Mn-Ir-Zn compound Mn2Ir3Zn (P4/mmm) / PBEsol (remark: not the ground state) / formation energy per atom -0.17 eV per atom